DFT results

Compound & Case & Theory & Remark & per-cell infrared absorption intensity summed over x and y in the surface plane [km/mol] \\
\hline
otherwise H-covered Si(110) & band of the bend of SiH bonded to three Si (the higher in wavenumber of 2 such; one mode per cell) at the reacting site before the step SiH3CH3(g) → SiH2CH3* + H* (at two bonded surface atoms (bare Si and bare Si)), 1.3 nm² cell & PBEsol & not checked against measurements; rough, from few k-points & 480 \\